Computed values

compound & space group & theory & result \\
\hline
CoPd$_8$ & I4/mmm, No. 139 & r²SCAN & average partial charge on cobalt by Bader partitioning 0.64 e; average partial charge on palladium by Bader partitioning -0.08 e \\
KTlSrCl$_6$ & P-31c, No. 163 & r2SCAN+rVV10 & average partial charge on potassium by Bader partitioning 0.87 e; average partial charge on thallium by Bader partitioning 1.41 e; average partial charge on strontium by Bader partitioning 1.64 e; average partial charge on chlorine by Bader partitioning -0.65 e \\
C$_{18}$H$_{14}$ClF$_3$O$_2$ & P2$_1$, No. 4 & r2SCAN+rVV10 & average partial charge on carbon by Bader partitioning 0.21 e; average partial charge on hydrogen by Bader partitioning 0.06 e; average partial charge on oxygen by Bader partitioning -1.13 e; average partial charge on chlorine by Bader partitioning -0.24 e; average partial charge on fluorine by Bader partitioning -0.68 e \\
In2Hf3S6 & C2/m & r²SCAN & average partial charge on indium by Bader partitioning 0.49 e; average partial charge on hafnium by Bader partitioning 2.13 e; average partial charge on sulfur by Bader partitioning -1.23 e \\
Fr$_2$TlGaCl$_6$ & Fm-3m, No. 225 & r2SCAN+rVV10 & average partial charge on francium by Bader partitioning 0.89 e; average partial charge on thallium by Bader partitioning 0.76 e; average partial charge on gallium by Bader partitioning 1.68 e; average partial charge on chlorine by Bader partitioning -0.71 e \\
PuMnRuSi$_2$ & I-4m2, No. 119 & r²SCAN & average partial charge on plutonium by Bader partitioning 1.38 e; average partial charge on manganese by Bader partitioning 0.44 e; average partial charge on ruthenium by Bader partitioning -0.97 e; average partial charge on silicon by Bader partitioning -0.43 e \\
C$_{15}$H$_{14}$BrN$_2$O$_3$V & Pc, No. 7 & r2SCAN+rVV10 & average partial charge on nitrogen by Bader partitioning -1.27 e; average partial charge on hydrogen by Bader partitioning 0.10 e; average partial charge on vanadium by Bader partitioning 2.17 e; average partial charge on carbon by Bader partitioning 0.14 e; average partial charge on oxygen by Bader partitioning -1.00 e; average partial charge on bromine by Bader partitioning -0.08 e \\
CaSc$_4$In$_5$ & P4/mmm, No. 123 & r²SCAN & average partial charge on calcium by Bader partitioning 1.28 e; average partial charge on scandium by Bader partitioning 1.33 e; average partial charge on indium by Bader partitioning -1.32 e \\